Computed values

- La5 O12 Sn2 [#12], neutral point defect Va_O (site 3 of 4), 38-atom cell, chemical potentials of the pure elements: SevenNet-l3i5 (machine-learned potential) formation energy 0.6 eV
- Al1 C3 Ta2 Zr2 [#156], neutral point defect Al_Ta (site 4 of 4), 48-atom cell, chemical potentials of the pure elements: DFT (PBEsol) formation energy 2.6 eV
- Ga1 Ge1 La1 Zn2 [#129], neutral point defect Va_Ga, 40-atom cell, chemical potentials of the pure elements: SevenNet-0 (machine-learned potential) formation energy 1.0 eV
- B1 La2 Pd4 Pt2 [#139], neutral point defect Nᵢ, 36-atom cell, chemical potentials of the pure elements: DFT (PBEsol) formation energy 0.2 eV